Calculated properties

Q: What does DFT-r2SCAN give for CrRh2 (space group Immm) (remark: not the ground state; doubtful)?
A: The Fermi velocity averaged over the Fermi surface is 3.416 10⁵ m/s.